First-principles data

Within rev-vdW-DF2, substitutional Pd at the Al site 2.7 Å below the Al-terminated γ-TiAl(110) surface (hkl relative to the axes of the 4-atom unit cell) is found to have a signed vertical distance of Pd above the clean slab's top atoms of -2.79 angstrom, an off-site displacement of Pd of 0.06 angstrom, a distance between Pd and the closest Al atom of 2.70 angstrom, a distance between Pd and the closest Ti atom of 2.84 angstrom, a Bader charge of the palladium atom of -1.95 e and a max. host atom displacement of 0.08 angstrom.